{"formula": "Bi2ZrO5", "sg": "Pnma", "xc": "DFT-HSE06", "ε_inf": 6.28, "optical refractive index": 2.51, "birefringence magnitude": 0.174, "sub-bandgap reflectance": 0.185, "clamped-ion polarisability [Å³ per formula unit]": 16.3}